Computed values

* In₂ClBr, free-standing 2D crystal, +2% biaxial strain in its plane: PBEsol hole conductivity effective mass (directional harmonic mean) 0.455 m_0, energy difference ΔE with respect to the unstrained lattice 1.985 meV atom⁻¹, average in-plane stress (tensile positive) 0.407 N/m